DFT results

Task: estimate the rev-vdW-DF2 result for Se [P3221, #154] (remark: doubtful).
Answer: hole mass (harmonic mean over directions) 0.670 m_e
In the lab, Se (trigonal, P3121) shows a hole mass of 1.4 m_e (density-of-states).